Calculated properties

Ag2ZnSiS4 in Pc (+1.5% uniaxial strain along [001]) was studied in PBEsol, where its directionally averaged hole effective mass (harmonic mean) equals 0.807 m_0, its strain energy per atom equals 0.782 meV per atom and its uniaxial stress (tension positive) equals 0.881 GPa. Al4As6In3Sb in Imm2, orthorhombic (fixed Ga3Al4As6Sb cell) was studied in PBEsol (remark: doubtful), where its directionally averaged hole effective mass (harmonic mean) equals 0.206 m_0. alpha-mercury sulfide ([1-100]–[11-20] shear strain: +4.5%) was studied in r2SCAN+D3(BJ), where its directionally averaged hole effective mass (harmonic mean) equals 0.946 m_0, its strain energy per atom equals 2.194 meV per atom and its σ_shear equals 0.646 GPa. CClN in P4/nmm, tetragonal was studied in optB88-vdW (remark: doubtful), where its directionally averaged hole effective mass (harmonic mean) equals 5.522 m_0. hexagonal boron nitride (uniaxial ε_[1-100] = +1.5%, ε⊥ = 0) was studied in r2SCAN+rVV10 (remark: doubtful), where its directionally averaged hole effective mass (harmonic mean) equals 1.010 m_0. Within r2SCAN, ordered AlP0.25As0.25Sb0.5 in Cm, monoclinic (uniaxial ε_[001] = +3%, ε⊥ = 0) (remark: doubtful) is found to have a directionally averaged hole effective mass (harmonic mean) of 0.241 m_0. CuLuO3 in Pbcm, orthorhombic ([010]–[001] shear strain: +0.75%) was studied in PBEsol, where its directionally averaged hole effective mass (harmonic mean) equals 1.108 m_0, its median energy of optical excitations equals 2.319 eV, its strain energy per atom equals 0.142 meV per atom and its σ_shear equals 0.480 GPa. ordered Zn0.5Hg0.5Se0.25Te0.75 in P3m1, trigonal was studied in AK13, where its directionally averaged hole effective mass (harmonic mean) equals 0.244 m_0. Within OFR2, AuOSY in Cmme, orthorhombic (under biaxial strain of -1% in the (001) plane) is found to have a directionally averaged hole effective mass (harmonic mean) of 0.282 m_0, a strain energy per atom of 2.027 meV per atom and a mean in-plane normal stress in the tension-positive convention of -1.865 GPa. tetragonal bismuth ferrite (uniaxial strain ε = -1.5% along [100]) was studied in rev-vdW-DF2 (remark: doubtful), where its directionally averaged hole effective mass (harmonic mean) equals 1.847 m_0. Within PBEsol, CsF3K2 in P-3m1, trigonal (remark: doubtful) is found to have a directionally averaged hole effective mass (harmonic mean) of 4.240 m_0. Within LDA, InGa7Se7S in P3m1 (at 1.5 GPa) is found to have a directionally averaged hole effective mass (harmonic mean) of 0.191 m_0.